{"formula": "SrCaMgTeO6", "sg": "Pc", "xc": "r2SCAN meta-GGA", "bulk modulus [GPa]": 135}
{"formula": "GeSCl2", "sg": "Pnna", "xc": "r2SCAN+rVV10", "bulk modulus [GPa]": 7}
{"formula": "Zn2AlO2N", "sg": "Cc", "xc": "r2SCAN meta-GGA", "bulk modulus [GPa]": 166}
{"formula": "Al4SiO8", "sg": "C2/m", "xc": "DFT (PBEsol)", "bulk modulus [GPa]": 191, "experiment": "Al4SiO8 (mullite, Pbam): bulk modulus 166.5 GPa (single crystal, 298 K, derived from single-crystal elastic constants, resonant ultrasound spectroscopy)"}
{"formula": "thoreaulite (SnTa2O6)", "xc": "r2SCAN meta-GGA", "bulk modulus [GPa]": 125}
{"formula": "Zr5O2", "sg": "C2/c", "xc": "r2SCAN meta-GGA", "bulk modulus [GPa]": 151}
{"formula": "Ba2ScMoO6", "sg": "I4/mmm", "xc": "r2SCAN+U", "bulk modulus [GPa]": 158}
{"formula": "NaPb31Se32", "sg": "Pm-3m", "xc": "r2SCAN+rVV10", "bulk modulus [GPa]": 54}
{"formula": "BaHfSe3", "sg": "P-1", "xc": "r2SCAN+rVV10", "bulk modulus [GPa]": 39}
{"formula": "Li2AgGa2", "sg": "R-3m", "xc": "r2SCAN meta-GGA", "bulk modulus [GPa]": 58}
{"formula": "YAl2Ge2", "sg": "P-3m1", "xc": "r2SCAN meta-GGA", "bulk modulus [GPa]": 78}
{"formula": "CsNdZnTe3", "sg": "Cmcm", "xc": "r2SCAN+rVV10", "bulk modulus [GPa]": 21}
{"formula": "Ag8Au3", "sg": "C2/m", "xc": "r2SCAN+rVV10", "bulk modulus [GPa]": 127}
{"formula": "Mg3Pt5", "sg": "Cmmm", "xc": "r2SCAN+rVV10", "bulk modulus [GPa]": 176}
{"formula": "Rb2Bi3", "sg": "Immm", "xc": "r2SCAN+rVV10", "bulk modulus [GPa]": 24}
{"formula": "potassium isocyanate (KOCN)", "sg": "Ima2", "xc": "r2SCAN meta-GGA", "bulk modulus [GPa]": 25}